[r²SCAN+rVV10] CuCdSi₃As₅ (Pna2₁, orthorhombic): net spin moment = 0.0 Bohr magnetons per atom
[DFT (r2SCAN)] Sr₃Nb₂As₄ (R3̄m, rhombohedral): net spin moment = 0.0 Bohr magnetons per atom